Compound  Symmetry  Functional  Result
vanadium(IV) carbonate (V(CO$_3$)$_2$)  P$\bar{1}$, #2  r²SCAN+U+rVV10  electron effective mass parallel to the layers 2.0 mₑ; n-type DOS effective mass 4.8 mₑ; N$_c$ at 300 K 2.6e+20 per cm³; energy separation to the next conduction band of the same spin 0.07 eV; effective hole mass 3.9 mₑ; intralayer hole effective mass 2.9 mₑ
Cs2AgLuBr6  Fm-3m  r²SCAN+rVV10  occupied Lu 4f band centre relative to the VBM -3.86 eV; electron occupation of the 4p subshell per bromine atom 5.5; occupied Br 4p band centre relative to the VBM -1.81 eV
C29H35NO6  P1  HSE  calculated direct gap E$_g$^dir 4.16 eV; calculated E$_g$ (with SOC) 4.14 eV
YAuSe$_2$ (yttrium gold selenide)  Pmn2$_1$, #31  r²SCAN+rVV10  n-type DOS effective mass 0.64 mₑ; N$_c$ at 300 K 1.3e+19 per cm³; energy difference between the first and second conduction bands 0.00 eV; effective hole mass 0.65 mₑ; valence band DOS mass 1.6 mₑ; N$_v$ at 300 K 5.1e+19 per cm³
TlCoZrS3  P21/m  r²SCAN shifted to the HSE06 gap  RI at 589 nm (vibration direction 24° from a) 3.03; index of refraction along b at a wavelength of 589 nm 3.45; 589 nm refractive index for polarization 46° off the c-axis 3.52
SnCaB$_2$S$_6$  R$\bar{3}$, #148  r²SCAN  mean Bader basin volume V$_{Bader}$ of Ca 13.9 Å3; mean Bader basin volume V$_{Bader}$ of Sn 15.1 Å3; mean Bader basin volume V$_{Bader}$ of B 4.3 Å3; mean Bader basin volume V$_{Bader}$ of S 29.0 Å3
Ba7H12F2  P-6  r²SCAN  E(VB) − E(VB−1) 0.00 eV
Ru$_2$GaAs (ruthenium gallium arsenide)  P4/mmm, #123  r²SCAN  average interband ε₂ between 800 and 2500 nm 11
CsSiP$_2$O$_7$F  P2$_1$, #4  r²SCAN  V$_{zz}$(F) 12.4 ×10²¹ V/m²; EFG asymmetry (F) 0.06
Ca$_4$Bi$_2$O (calcium bismuth oxide)  P2$_1$/m, #11  r²SCAN+rVV10  ∂E$_g$/∂p 34.5 meV/GPa; calculated hydrostatic deformation potential of the gap (dE_g/dlnV) -1.10 eV; calculated hydrostatic deformation potential of the lowest direct gap (dE/d ln V) -1.10 eV; bulk modulus 31.8 GPa
MnBa$_2$S$_3$F$_2$  Pnma, #62  r²SCAN  K/G 3.57; longitudinal elastic wave velocity (v$_l$) 3.75 km/s; transverse acoustic velocity 1.69 km/s; average sound velocity 1.91 km/s; Debye characteristic temperature 201 K; minimum lattice thermal conductivity 0.49 W m⁻¹ K⁻¹
Tl$_3$SO$_4$F  P$\bar{4}$3m, #215  r²SCAN  mean Bader basin volume V$_{Bader}$ of Tl 29.7 Å3; mean Bader basin volume V$_{Bader}$ of S 3.7 Å3; mean Bader basin volume V$_{Bader}$ of O 16.6 Å3; mean Bader basin volume V$_{Bader}$ of F 14.9 Å3
Zn$_2$PrPN$_4$  I$\bar{4}$2m, #121  r²SCAN  m$_n$* parallel to the (001) plane 0.30 mₑ; electron effective mass m$_e$* along the c direction 0.39 mₑ
Ag2AuAsTe4  P2/m  r²SCAN+rVV10  plasma energy 2.92 eV; RMS Fermi velocity 6.06 ×10⁵ m/s; λ × ρ$_0$ 36.7 ×10⁻¹⁶ Ω m²; minimum plasma energy ħω_p 2.14 eV; largest principal value of ω$_p$ 3.48 eV; product of resistivity and electron mean free path along the most favourable axis 27.2 ×10⁻¹⁶ Ω m²
AuRbPo  Pmma, #51  r²SCAN+rVV10  effective electron mass in the a direction 0.16 mₑ; electron effective mass m$_e$* along the c direction 0.56 mₑ; m$_e$*[010] 0.78 mₑ
ferruccite (sodium fluoborate)  -  HSE  calculated E$_{gap}$ 10.54 eV